{"formula": "BaSrHg2Sb2", "sg": "P-3m1", "xc": "HSE", "calculated energy gap [eV]": 0.00}
{"formula": "Al1 In1 O3", "sg": "R3c", "case": "ε_biax = -1.5% in the (0001) plane, all other strains zero", "xc": "DD-r2SCANH", "calculated energy gap [eV]": 5.59}
{"formula": "Cr1 O8 Si1 Y2", "sg": "I-4", "case": "external pressure of 4 GPa", "xc": "HSE", "calculated energy gap [eV]": 2.02}
{"formula": "Au1 Ca1 Mg1 Si2", "sg": "I-4m2", "xc": "AM05", "calculated energy gap [eV]": 0.00}
{"formula": "N3 Nb1 Ta1 V1", "sg": "P3m1", "case": "(0001) plane strained biaxially by +1%", "xc": "r2SCAN-L", "calculated energy gap [eV]": 0.00}
{"formula": "C8H7BrSe2", "sg": "P-1", "xc": "DD-r2SCANH", "calculated energy gap [eV]": 2.68}
{"formula": "V6NiGa", "sg": "Pm-3", "case": "on the lattice of Mo6NiGa", "xc": "PBEsol+DMFT", "calculated energy gap [eV]": 0.00}
{"formula": "C26H34N4", "sg": "P-1", "case": "at 1 GPa", "xc": "PBE0", "calculated energy gap [eV]": 3.04}
{"formula": "MgZr8", "sg": "P6/mmm", "xc": "HSE", "calculated energy gap [eV]": 0.00}
{"formula": "Au1 Ge1 Hf1 Si1", "sg": "P4/nmm", "xc": "r²SCAN", "calculated energy gap [eV]": 0.00}
{"formula": "Ga1 Mo3 Rh1 V3", "sg": "R3", "xc": "MS2", "calculated energy gap [eV]": 0.00}
{"formula": "Cu1 La2 Ni4 Si3", "sg": "P-4m2", "xc": "HSE", "calculated energy gap [eV]": 0.00}
{"formula": "Mo3 Pt1 S7 Te1", "sg": "Pm", "case": "-2.4% [100] uniaxial strain", "xc": "rev-vdW-DF2", "calculated energy gap [eV]": 0.00}
{"formula": "C6H22Br4N2Sn", "sg": "P-1", "case": "at 4 GPa", "xc": "RS-DDH", "calculated energy gap [eV]": 6.45}
{"formula": "Ba2FePbS6", "sg": "P4/mmm", "xc": "HSEsol", "calculated energy gap [eV]": 0.00}
{"formula": "Al1 C3 Hf1 Ta2", "sg": "R3m", "xc": "GGA-PBEsol", "calculated energy gap [eV]": 0.00}